Calculated properties

| Compound | Symmetry | Case | Method | Remark | Surface energy σ [J m⁻²] |
|---|---|---|---|---|---|
| cubic V7Fe9Sb8 (110) surface | F-43m | - | DFT-r2SCAN | - | 1.41 |
| MgHfAgB3 | R-3m | (0001) surface | DFT-r2SCAN | - | 0.87 |
| Li2HfPt2Ag | P4/mmm | (001) surface | DFT-PBEsol | - | 1.02 |
| Ac3C4 | Cmmm | (110) surface | DFT-r2SCAN | - | 0.75 |
| monoclinic Pb2SnGeTe4 (11-3) surface | Cm | - | DFT-r2SCAN | - | 0.22 |
| Pt3AsTe | R-3m | (0001) surface | r²SCAN+D4 | - | 0.27 |
| tetragonal Cs8Te (110) surface | I4/m | - | DFT-r2SCAN | - | 0.07 |
| β-SO3 (10-3) surface | - | - | r²SCAN+rVV10 | - | 0.13 |
| monoclinic CaGaTiN3 (100) surface | Cc | - | DFT-r2SCAN | may be polar | 1.50 |
| monoclinic Na4CrSbO6 (10-1) surface | C2 | - | r²SCAN+U | - | 0.87 |
| cubic Lu2Sc2C3 (100) surface | I213 | - | DFT-r2SCAN | - | 1.80 |
| TlGaAlI3 | P21/m | (011) surface | r²SCAN+rVV10 | - | 0.24 |